Calculated properties

Al3Ga2In3N8 (Cmm2, #35), neutral Ga vacancy defect (Vac_Ga) (site 1 of 2), 32-atom cell / PBEsol (remark: doubtful: the cell, or its vacuum, may be too small for this result) / net spin moment of the cell 0.999 μB / largest spin moment on one atom 0.313 μB
Nb4V3C2N5 (Imm2), Ta substituting for Nb (site 3 of 4), 25% Ta / HSE06 / net spin moment of the cell 3.784 μB / largest spin moment on one atom 1.576 μB
rock-salt cadmium sulfide (Fm-3m, #225), S-site Sn (Sn_S), 1 in 16 / r2SCAN (remark: doubtful) / net spin moment of the cell 2.001 μB / largest spin moment on one atom 0.478 μB
IrSr3O6 (R-3, #148), O-site Cl (Cl_O) (site 1 of 2), 1 in 24 / mBEEF (remark: not the ground state) / net spin moment of the cell 11 μB / largest spin moment on one atom 1.593 μB
NiRu2Ba3O9 (P-3m1, #164), neutral Ba vacancy defect (Vac_Ba) (site 1 of 2), 30-atom cell / PBEsol+SOC (remark: not the ground state; doubtful: the moment doesn't fit the electron count, so bands are partly filled on this k-mesh) / net spin moment of the cell 1.674 μB / largest spin moment on one atom 0.598 μB / largest orbital moment on one atom, in size 0.045 μB
beta-lithium phosphate, O-site N (N_O) (site 3 of 3), 1 in 16 / LAK / net spin moment of the cell 1 μB / largest spin moment on one atom 0.575 μB
rhombohedral LaGaO3 (R-3c), Ta substituting for La, 1 in 8 / PBEsol / net spin moment of the cell 1.926 μB
NiO2 (nickel dioxide), O-site F (F_O) in a sheet, 1 in 24 / AM05 / net spin moment of the cell 1 μB / largest spin moment on one atom 0.206 μB
orthorhombic copper germanate, O-site Br (Br_O) (3-fold site), 1 in 18 / GAM (remark: not the ground state; doubtful: the moment doesn't fit the electron count, so bands are partly filled on this k-mesh) / net spin moment of the cell 4.253 μB / largest spin moment on one atom 0.536 μB
Mg3BN3 (magnesium boron nitride) (P63/mmc, #194), Mg-site As (As_Mg) (4-fold site), 1 in 18 / vdW-DF2 (remark: doubtful: the moment doesn't fit the electron count, so bands are partly filled on this k-mesh) / net spin moment of the cell 0.875 μB / largest spin moment on one atom 0.273 μB
H2MnPCO6 (C2/m), Ni substituting for Mn, 1 in 4 / r2SCAN+rVV10 / net spin moment of the cell 17 μB / largest spin moment on one atom 4.497 μB
Sn2CaO4 (Imma, #74), Sn-site As (As_Sn) (2-fold site), 8.33% As / PBEsol / net spin moment of the cell 1 μB / largest spin moment on one atom 0.196 μB
TaAg3Se2Te2 (Cmm2, #35), neutral Ta vacancy defect (Vac_Ta), 32-atom cell / mTASK (remark: doubtful: the moment doesn't fit the electron count, so bands are partly filled on this k-mesh) / net spin moment of the cell 1.535 μB / largest spin moment on one atom 0.312 μB
cubic inverse perovskite Ca3GeO, O-site Cl (Cl_O), 1 in 8 / r2SCAN (remark: doubtful: the moment doesn't fit the electron count, so bands are partly filled on this k-mesh) / net spin moment of the cell 0.501 μB / largest spin moment on one atom 0.009 μB
MoFr2OCl5 (I4mm, #107), neutral O vacancy defect (Vac_O), 36-atom cell / r2SCAN+rVV10 / net spin moment of the cell 6 μB / largest spin moment on one atom 2.126 μB
CuCo7 (Fm-3m, #225), neutral Co vacancy defect (Vac_Co) (next to 12 Co), 32-atom cell / r2SCAN (remark: doubtful) / net spin moment of the cell 50.7 μB
TiSiO4 (titanium orthosilicate) (F-43m, #216), Si-site vanadium, 1 in 4 / rSCAN / net spin moment of the cell 1 μB / largest spin moment on one atom 0.665 μB
M-type lutetium tantalate (C2/c, #15), Lu-site Nb (Nb_Lu), 1 in 4 / PBEsol+SOC / net spin moment of the cell 1.989 μB / largest spin moment on one atom 1.336 μB / largest orbital moment on one atom, in size 0.071 μB
minium (red lead), O-site P (P_O) (site 2 of 2), 1 in 16 / LDA / net spin moment of the cell 0.999 μB / largest spin moment on one atom 0.278 μB
MnB2TiO6 (R-3, #148), B-site Al (Al_B), 12.5% Al / PBEsol / net spin moment of the cell 20 μB / largest spin moment on one atom 4.177 μB
pyrite-type SnO2 (Pa-3), Mo substituting for Sn, 12.5% Mo / PBEsol (remark: doubtful: the moment doesn't fit the electron count, so bands are partly filled on this k-mesh) / net spin moment of the cell 1.752 μB / largest spin moment on one atom 1.020 μB
Ag2Na4PSb (Amm2, #38), Sb-site Si (Si_Sb), 1 in 4 / TM / net spin moment of the cell 0.996 μB / largest spin moment on one atom 0.146 μB
Mg2MnI6, neutral I vacancy in a sheet, 36-atom cell / HISS / net spin moment of the cell 19 μB / largest spin moment on one atom 4.742 μB
Bi3Te2S (P-3m1, #164), Bi-site Cr (Cr_Bi) (next to 3 Bi), 1 in 18 / LDA+U (remark: doubtful: the moment doesn't fit the electron count, so bands are partly filled on this k-mesh) / net spin moment of the cell 3.298 μB / largest spin moment on one atom 4.062 μB